Simulation summary

## cubic perovskite BaNbO3 in Pm-3m, point defect Ta_Nb, substituted fraction x = 1/7
r2SCAN meta-GGA results
a: 4.100 angstrom
mean dopant-site bond length (CN = 6): 2.020 angstrom
per-atom volume change ΔV/V0: 0.024 %

## HgGeSb2 in I-42d
r2SCAN meta-GGA results
a: 6.384 angstrom
lattice parameter c: 12.38 angstrom

## MgYPd4Sn2 in R-3m
r2SCAN meta-GGA results
a: 4.627 angstrom
lattice parameter c: 23.48 angstrom
D_calc: 8.883 g/cm^3
mean nearest-neighbour distance: 2.761 angstrom
shortest interatomic distance d_min: 2.653 angstrom

## L10 CoPt in P4/mmm, Mn substituting for Co, 25% Mn
DFT (PBEsol) results
a: 2.672 angstrom
lattice parameter c: 3.691 angstrom
mean dopant-site bond length (CN = 12): 2.651 angstrom
per-atom volume change ΔV/V0: 1.716 %

## Zn3Se2Te in I-4m2, point defect Cl_Se, substituted fraction x = 1/10
r2SCAN meta-GGA results
a: 4.151 angstrom
lattice parameter c: 17.41 angstrom
mean dopant-site bond length (CN = 4): 2.639 angstrom
per-atom volume change ΔV/V0: 1.605 %

## In3AlP2As2 in Amm2
r2SCAN meta-GGA results
a: 4.159 angstrom
unit-cell parameter b: 8.355 angstrom
lattice parameter c: 11.80 angstrom

## SrV2P4O14 in P-1
DFT (PBEsol) results
a: 4.813 angstrom
unit-cell parameter b: 7.117 angstrom
lattice parameter c: 7.831 angstrom

## L12 Pd3Sn in Pm-3m, point defect As_Sn, substituted fraction x = 1/8
r2SCAN meta-GGA results
a: 3.993 angstrom
mean dopant-site bond length (CN = 12): 2.804 angstrom
per-atom volume change ΔV/V0: -0.679 %

## chalcopyrite AgGaS2, point defect In_Ga, doped with 25% indium
HSE06 hybrid DFT results
a: 5.806 angstrom
lattice parameter c: 10.68 angstrom
mean dopant-site bond length (CN = 4): 2.461 angstrom
per-atom volume change ΔV/V0: 3.387 %

## La7RuPt4 in Cm, Co substituting for Pt (site 4 of 4), 1 in 12
r2SCAN meta-GGA results
a: 13.82 angstrom
unit-cell parameter b: 4.147 angstrom
lattice parameter c: 12.54 angstrom
mean dopant-site bond length (CN = 6): 2.853 angstrom
per-atom volume change ΔV/V0: -1.307 %

## Ni6CuGe in P-6m2
DFT (PBEsol) results
a: 4.966 angstrom
lattice parameter c: 4.036 angstrom

## Zr2Ni4InGa in P-3m1
r2SCAN meta-GGA results
a: 4.174 angstrom
lattice parameter c: 8.040 angstrom
D_calc: 8.239 g/cm^3
mean nearest-neighbour distance: 2.543 angstrom
shortest interatomic distance d_min: 2.501 angstrom